crystal; symmetry; theory; volume per atom [Å³ per atom]
Co2TiP2; P-3m1; r2SCAN+rVV10; 13
GaAg2BTeSe3; P1; PBEsol; 22
NbSr2O4; I4/mmm; vdW-DF-cx; 15
calcium nitride; P-3m1; PBEsol; 17